{"compound": "Σ3 (110) twist grain boundary in bcc W", "method": "DFT (r2SCAN)", "shortest W-W distance [Å]": 2.72}